Simulation summary

| formula | symmetry | method | near-Fermi-level density of states (DOS, window half-width ≈ 0.2 eV) [states/eV per atom] | G_H [GPa] | modulus of elasticity (Hill average) [GPa] | VRH Poisson's ratio |
|---|---|---|---|---|---|---|
| GeSeS | P2/m | LDA | 0.155 | 23.13 | 58.70 | 0.269 |